VMnLiO4 [P4_122, No. 91]
functional: r²SCAN+U
crystal density: 4.00 g/cm3
decomposition energy (negative if stable): 13 meV/atom

ZnCaSr [P4/nmm, No. 129]
functional: r²SCAN+rVV10
crystal density: 3.23 g/cm3
decomposition energy (negative if stable): 24 meV/atom
energy of cohesion: 2.08 eV per atom
total DOS at the Fermi energy: 0.85 per eV per atom

melilite-type V2ZnNa2O7
functional: HSE06
E_form: -2.2 eV per atom

Zn3SeS2 [Cc], (13-3) surface
functional: r²SCAN+rVV10
surface energy γ: 0.6 J m-2

Sn2La2O7 [Fd-3m, No. 227], temperature: 300, grain: 20, mass of: La, mass: 175.0
functional: Boltzmann equation in PET-MAD, on a structure that the potential relaxed and DFT didn't, with La's mass set to 175
proportion of lattice thermal conductivity due to intermode tunnelling at 300 K (Boltzmann transport, ML interatomic potential, modified mass for one element): 8.38 %
relative contribution of four-phonon processes to the scattering of heat-carrying modes at 300 K, from the Boltzmann transport equation with a machine-learned potential and one element's atomic mass modified: 15.1 %
κ-weighted median phonon MFP at 300 K with mass substitution on one element (Boltzmann transport, ML force field): 62.4 nm
lattice thermal conductivity along the a axis at 300 K from the Boltzmann transport equation using a machine learning interatomic potential, with the mass of one element altered: 5.56 W/m-K
BTE-calculated LTC along the b axis at 300 K using a machine-learned force field with one element assigned a different mass: 5.56 W/m-K
lattice thermal conductivity along the c axis at 300 K (BTE, machine-learning potential) with the atomic mass of one element changed: 5.56 W/m-K

SnCaF4 [P4/mmm, No. 123]
functional: HSE06
atomic volume: 15 Å3/atom

GaNi3Ta2 [P6_3/mmc, No. 194]
functional: r2SCAN
largest atomic magnetic moment: 0.46 Bohr magnetons
magnetisation μ0M: 0.37 T
magnitude of the spin polarisation of the Fermi-level density of states: 57 %
min(E_non-FM) − EFM: 11 meV per magnetic atom

W2Zn2Li2O9 [P-3c1, No. 165], temperature: 300
functional: Boltzmann equation in PET-MAD, on a structure that the potential relaxed and DFT didn't
Tr(κL)/3 at 300 K (BTE, ML interatomic potential): 1.61 W/m-K
BTE-calculated κ_latt in the direction of easiest heat flow at 300 K (ML interatomic potential): 1.64 W/m-K
LTC in the most thermally resistive direction at 300 K from the phonon Boltzmann equation with MLIP force constants: 1.54 W/m-K
max/min LTC anisotropy at 300 K (MLIP-BTE): 1.06
mean lattice contribution to the thermal conductivity at 300 K with all elements monoisotopic (Boltzmann equation, machine-learnt potential): 1.66 W/m-K
mode-averaged relative phonon linewidth ⟨Γ/ω⟩ (MLFF + BTE, 300 K): 5.91 %

spinel CdIn2O4 [Fd-3m]
functional: r2SCAN
κph,a (300 K, r2SCAN BTE): 16.51 W/m-K
b-axis κl at T = 300 K obtained by solving the BTE with the r²SCAN functional: 16.51 W/m-K
lattice thermal conductivity along [001] at 300 K obtained by solving the BTE with r2SCAN force constants: 16.51 W/m-K
phonon mean free path at which the normalized cumulative κL reaches 0.5 (BTE with r2SCAN, T = 300 K): 165.3 nm
average LTC at 300 K excluding isotope scattering, from r2SCAN Boltzmann transport calculations: 16.64 W/m-K
τ_4ph⁻¹/τ_tot⁻¹ for heat-carrying modes (r2SCAN-BTE, T = 300 K): 5.0 %

ScBiTe3 [P2/m, No. 10], temperature: 300
functional: r²SCAN+rVV10
r2SCAN-BTE phonon thermal conductivity at 300 K, maximised over all directions: 3.08 W/m-K
average LTC at 300 K excluding isotope scattering, from r2SCAN Boltzmann transport calculations: 2.30 W/m-K
τ_4ph⁻¹/τ_tot⁻¹ for heat-carrying modes (r2SCAN-BTE, T = 300 K): 6.6 %
phonon mean free path at which the normalized cumulative κL reaches 0.5 (BTE with r2SCAN, T = 300 K): 55.9 nm
κph,a (300 K, r2SCAN BTE): 2.96 W/m-K
b-axis κl at T = 300 K obtained by solving the BTE with the r²SCAN functional: 3.08 W/m-K

CoMgO2 [P2_1/m, No. 11]
functional: Boltzmann equation in r²SCAN+U
mean phonon Γ/ω at 300 K (r2SCAN+U BTE): 1.40 %

ordered In0.875Ga0.125Sb [F-43m, No. 216]
functional: r²SCAN+rVV10
shear modulus: 23 GPa
modulus of elasticity in tension: 60 GPa